Simulation summary

[DFT-r2SCAN] amorphous Ga-Zn mixed oxide with a molar Ga-to-Zn ratio of 5:1, Ga atom (bonded to 4 O; 3.55 Å from the defect) at an O vacancy holding two H (charge +2; as one H on metal and a hydroxyl; the missing O was bonded to 3 Ga; nearest metals Ga at 1.6 Å, Ga at 2.6 Å, Ga at 3.0 Å, Ga at 3.3 Å and Ga at 3.3 Å) (remark: such values missed their lab check; a learned potential made the glass): C_Q(⁷¹Ga) = 14.2 MHz, asymmetry parameter η of the electric field gradient tensor = 0.78
[LAK on r2SCAN geometries] amorphous In-Ga-Zn oxide (In:Ga:Zn = 1:4:1), Ga atom (bonded to 5 O; 3.85 Å from the defect) at an O vacancy (charge 0; the missing O was bonded to 2 Ga; nearest metals Ga at 1.7 Å, Ga at 1.7 Å, Zn at 2.7 Å, Ga at 2.9 Å and Zn at 3.1 Å) (remark: such values missed their lab check; a learned potential made the glass): C_Q(⁷¹Ga) = 18.6 MHz